Simulation summary

compound	space group	method	calculated VBM–CBM gap [eV]
In5Zn2Rh5	Pmn21	DFT-HSE06	0.00